DFT results

1. zircon (ZrSiO4), Al on the Si site, net charge +1, spin quantum number 1, approx. C2 local symmetry: PBEsol on HSE06 geometries (remark: a lower, rearranged state exists; not a gapped ground state in this method) net spin on all the Al atoms -0.01 electrons, net spin on all the O atoms 2.07 electrons, net spin on all the Si atoms -0.01 electrons, net spin on all the Zr atoms -0.05 electrons
2. reaction MoO(acac)2(OH)* + H* → MoO(acac)2* + H2O* on Mo(111), acac: acetylacetonate: harmonic transition-state theory on r²SCAN+rVV10//rev-vdW-DF2 (remark: the same calculation in rev-vdW-DF2 missed its lab check on barriers; the barrier may be far too high, as the path may not begin at the reactant's lowest pose; only an estimate, as no saddle converged) log10 of the backward rate constant in s⁻¹ (300 °C, per site at unit coverages) -2.1
3. amorphous HfO2 with 6.7 OH per nm², C atom (in a molecule with no bond to the surface; bonded to H, 2 C and Ru; one of 8 alike) of intact adsorbed Ru(EtCp)2, coverage 0.84 per nm²: HSE06 ΔSCF on r²SCAN+rVV10 geometries (remark: not checked against measurements; one small patch, and a learned potential made the glass) core-level C 1s binding-energy shift (relative to C bonded to H, 2 C and Ru in gaseous Ru(EtCp)2, a mean over 8 such atoms) -0.65 eV
4. sinoite (disilicon dinitride oxide), Al on the Si site next to B on the Si site, charge +1, spin 3/2, about C1 symmetry, nucleus: N with 2 Si at 1.77 Å and 1 Al at 1.90 Å, 2.99 Å from the atom with the most spin: PBEsol on HSE06 geometries isotropic ¹⁴N hyperfine coupling a 3.46 MHz, axial ¹⁴N hyperfine coupling b (A∥ = a + 2b) 7.16 MHz, quadrupole coupling eQVzz/h of ¹⁴N 1.98 MHz, net spin on the atom (in its Voronoi cell) 0.466 electrons
5. β-ZrF4(100) with one added ZrF4 unit, reaction Zr* + PEt3(g) → Zr(PEt3)* at the added Zr atom (originally bonded to 6 F), 1.54 nm² cell: r²SCAN+rVV10 (remark: not checked against measurements; a state may be metastable) reaction energy of the ligand's uptake -1.60 eV
6. MoS2, recoiling Mo atom, 2H polytype, bonded to 6 S, 150-atom cell at 0 K, at r2SCAN+rVV10's lattice, kicked along [-0.32 1 -0.68 -0.47], 16° from pointing at a bonded neighbour, on a line that passes 0.7 Å from the S atom 2.3 Å ahead, one trajectory after a recoil of 22.6 eV: r²SCAN molecular dynamics kinetic energy of the struck atom (at 69.69 fs) 3.10 eV, kinetic energy of the struck atom (at 100.7 fs) 1.22 eV, kinetic energy of the struck atom (at 154.67 fs) 0.54 eV, kinetic energy of the struck atom (at 228.66 fs) 0.64 eV, kinetic energy of the struck atom (at 339.07 fs) 0.28 eV, kinetic energy of the struck atom (at 513.51 fs) 0.74 eV
7. a 2-atom In cluster on θ-TaN(0001), with a full layer of NH in the places of the next N, unreacted with the surface: RPBE (remark: the same calculation in r2SCAN+rVV10 missed its lab check; an idealized termination) energy of the heaped or upright form less the flat-lying form 0.30 eV
8. Au on Si's site with added H near the interface of SiO2 on Si0.75Ge0.25(001) strained to Si, 3.6 Å into the Si0.75Ge0.25 from interface 1: HSE06 (remark: one site in one model; this method missed its lab check) isotropic Si-29 hyperfine coupling of the atom with the most spin (charge state +1) -139.0 MHz